compound & symmetry & theory & result \\
\hline
ZnCoRhO4 & Imma & r²SCAN+U shifted to the HSE06 gap & index of refraction along a at a wavelength of 589 nm 2.51; index of refraction along b at a wavelength of 589 nm 2.55; n$_c$(589 nm) 2.55 \\
Hf3ZrN2 & C2/m & r²SCAN & Hf 5d orbital occupancy per atom 2.7; Hf 5d-band center vs. E$_F$ (occupied states) -2.21 eV; Zr 4d orbital occupancy per atom 2.8; Zr 4d-band center vs. E$_F$ (occupied states) -2.02 eV; N 2p orbital occupancy per atom 4.1; N 2p-band center vs. E$_F$ (occupied states) -5.17 eV \\
CaGaO$_2$Br & C2/m & r²SCAN & m*$_{DOS}$ (electrons) 0.38 m_e; electron effective density of states (Nc) at 300 K 6e+18 cm^-3; gap to the next-higher conduction band 1.92 eV; hole effective mass m$_p$* 1.7 m_e; m*$_{DOS}$,h 3.9 m_e; valence-band effective DOS at 300 K 1.9e+20 cm^-3 \\
Ca2IrGa2 & C2/m & r²SCAN & unscreened free-electron (Drude) plasma energy 2.93 eV; lowest unscreened intraband plasma energy over electric-field directions 1.88 eV; lowest plasmon energy 12.94 eV; LSPR quality factor −ε′/ε″ (λ = 633 nm) 0.06; solar energy absorption of an opaque layer 45 %; VLT (10 nm film) 31 % \\